Computed values

Calculations on the gas-phase dissociation HfMe(OMe)⁻ → Hf(OMe) + CH3⁻ with ωB97M-V//ωB97X-D3(BJ) (remark: not checked against measurements) yield an energy of dissociation at 0 K of 3.11 eV.
Calculations on SF⁻(g) → S⁻(g) + F(g) with ωB97M-V//ωB97X-D3(BJ) (remark: not checked against measurements) yield an energy of dissociation at 0 K of 3.86 eV.
With ωB97M-V//ωB97X-D3(BJ), we obtain for the gas-phase dissociation InMe2(iPr)⁺ → InMe2⁺ + iPr (remark: not checked against measurements) an energy of dissociation at 0 K of 0.86 eV.
Calculations on the gas-phase reaction ZrCl2(OH)⁻ → ZrCl2⁻ + OH with ωB97M-V//ωB97X-D3(BJ) (remark: not checked against measurements) yield an energy of dissociation at 0 K of 5.15 eV.
Calculations on the gas-phase dissociation Mo(O)MeCl⁻ → MoMeCl + O⁻ with ωB97M-V//ωB97X-D3(BJ) (remark: not checked against measurements) yield an energy of dissociation at 0 K of 6.72 eV.
With ωB97M-V//ωB97X-D3(BJ), we obtain for the gas-phase dissociation ZrMeCl⁻ → ZrCl⁻ + CH3 (remark: not checked against measurements) an energy of dissociation at 0 K of 3.10 eV.
With ωB97M-V//ωB97X-D3(BJ), we obtain for the gas-phase dissociation WO(NH2)2⁺ → W(NH2)2⁺ + O (remark: not checked against measurements) an energy of dissociation at 0 K of 7.30 eV.
With ωB97M-V//ωB97X-D3(BJ), we obtain for the gas-phase reaction OAc⁻ → CO2⁻ + CH3 (parent molecule: the neutral radical of the acetato ligand) (remark: not checked against measurements) an energy of dissociation at 0 K of 3.14 eV.
With ωB97M-V//ωB97X-D3(BJ), we obtain for the gas-phase dissociation Hdmamp⁺ → CH3C(CH2)(CH3)OH + NMe2⁺ (parent molecule: 1-dimethylamino-2-methyl-2-propanol) (remark: not checked against measurements; a ground state's spin is unsure; the ion is taken intact, though it has a lower isomer) an energy of dissociation at 0 K of 4.76 eV.
Calculations on gas-phase cleavage of P(NH2)2⁺ into P(NH2) and NH2 with charge retention on NH2 with ωB97M-V//ωB97X-D3(BJ) (remark: not checked against measurements; a ground state's spin is unsure) yield an energy of dissociation at 0 K of 8.58 eV.
With ωB97M-V//ωB97X-D3(BJ), we obtain for the NCO⁻ + Ga(NCO) fragmentation channel of gas-phase Ga(NCO)2⁻ (remark: not checked against measurements) an energy of dissociation at 0 K of 1.69 eV.
With ωB97M-V//ωB97X-D3(BJ), we obtain for the gas-phase dissociation Hacac⁻ → acac + H⁻ (parent molecule: acetylacetone (enol), acac: the neutral radical of the acetylacetonato ligand) (remark: not checked against measurements; more diffuse functions might bind the anion more; the ion is at best metastable; a dipole-bound anion wouldn't show in this basis) an energy of dissociation at 0 K of 3.09 eV.
With ωB97M-V//ωB97X-D3(BJ), we obtain for the gas-phase dissociation SiH2F⁻ → SiH2 + F⁻ (remark: not checked against measurements) an energy of dissociation at 0 K of 3.47 eV.
With ωB97M-V//ωB97X-D3(BJ), we obtain for the gas-phase reaction CrOF⁻ → CrO⁻ + F (remark: not checked against measurements; a ground state's spin is unsure) an energy of dissociation at 0 K of 6.01 eV.
Calculations on the NH2⁻ + IrF3 fragmentation channel of gas-phase IrF3(NH2)⁻ with ωB97M-V//ωB97X-D3(BJ) (remark: not checked against measurements) yield an energy of dissociation at 0 K of 5.83 eV.
Calculations on the gas-phase dissociation AlH(OMe)⁺ → AlH + OCH3⁺ (rearranged) with ωB97M-V//ωB97X-D3(BJ) (remark: not checked against measurements) yield an energy of dissociation at 0 K of 3.70 eV.
With ωB97M-V//ωB97X-D3(BJ), we obtain for the gas-phase dissociation GaMe2(GeH3)⁻ → GaMe(GeH3)⁻ + CH3 (remark: not checked against measurements) an energy of dissociation at 0 K of 1.95 eV.
With ωB97M-V//ωB97X-D3(BJ), we obtain for the gas-phase dissociation MoCp(NH2)2⁻ → MoCp(NH2) + NH2⁻ (remark: not checked against measurements; a ground state's spin is unsure) an energy of dissociation at 0 K of 2.99 eV.
With ωB97M-V//ωB97X-D3(BJ), we obtain for gas-phase bond cleavage in PtBr2(CO)⁻ yielding PtBr(CO) + Br⁻ (remark: not checked against measurements) an energy of dissociation at 0 K of 1.92 eV.
Calculations on the gas-phase dissociation BH2(OtBu)⁺ → BH(OtBu)⁺ + H with ωB97M-V//ωB97X-D3(BJ) (remark: not checked against measurements) yield an energy of dissociation at 0 K of 0.33 eV.
With ωB97M-V//ωB97X-D3(BJ), we obtain for the dissociation of GeCl2(OH2)⁺ into GeCl2⁺ and H2O in the gas phase (remark: not checked against measurements) an energy of dissociation at 0 K of 1.55 eV.
With ωB97M-V//ωB97X-D3(BJ), we obtain for the gas-phase dissociation TaF4(NHtBu)⁻ → TaF3(NHtBu) + F⁻ (remark: not checked against measurements) an energy of dissociation at 0 K of 3.70 eV.
With ωB97M-V//ωB97X-D3(BJ), we obtain for the gas-phase dissociation TaF5(SMe2)⁻ → TaF5⁻ + Me2S (remark: not checked against measurements) an energy of dissociation at 0 K of 0.54 eV.
With ωB97M-V//ωB97X-D3(BJ), we obtain for the gas-phase reaction GeF2(OH)2⁻ → GeF2(OH)⁻ + OH (remark: not checked against measurements) an energy of dissociation at 0 K of 1.77 eV.